Computed values

Within DFT (PBE), Al3Ga2P3Sb2 (R3m) (lattice parameters set to Al3Ga2As3Sb2 values) is found to have an average nearest-neighbour interatomic distance of 2.498 Å and a mean distance between the phosphorus site and the 4 closest atoms of 2.507 Å.
Within DFT (PBE), K2Sn2CS (P3m1) (+4.5% shear strain between [1-100] and [0001]) is found to have an average nearest-neighbour interatomic distance of 2.673 Å, a shortest center-to-vertex distance in the C coordination polyhedron of 2.281 Å and a longest center-to-vertex distance in the C coordination polyhedron of 2.284 Å.
titanium nitride (TiN) (Fm-3m) (lattice parameters set to InN values) was studied in DFT-LDA, where its average nearest-neighbour interatomic distance equals 2.306 Å and its mean distance between the titanium site and the 6 closest atoms equals 2.306 Å.
Cs4WTeO6 (P3) (shear strain of +2.25% between the [1-100] and [11-20] directions) was studied in DFT-LDA, where its average nearest-neighbour interatomic distance equals 2.203 Å, its shortest center-to-vertex distance in the O coordination polyhedron equals 1.777 Å and its longest center-to-vertex distance in the O coordination polyhedron equals 1.871 Å.